DFT results

- InGaZnO4 in the amorphous phase, In atom (neighbours O at 2.03, 2.13, 2.17 and 2.22 Å; H at 1.78 Å; nearest metal Zn at 3.02 Å; 1.78 Å from the defect) at an O vacancy holding two H (charge +2; as one H on metal and a hydroxyl; the missing O was bonded to 3 In; nearest metals In at 2.0 Å, In at 2.1 Å, In at 2.3 Å, Zn at 3.1 Å and In at 3.2 Å): r2SCAN (remark: not checked against measurements; a learned potential made the glass; without the cell's charged background, about 0.2 eV higher per unit of positive charge; with the core hole its sign may differ) initial-state ΔBE(In 1s) vs. the In mean in the defect-free film 0.15 eV, initial-state In 1s core-level shift (CLS) from the same atom's binding energy in the pristine structure 0.30 eV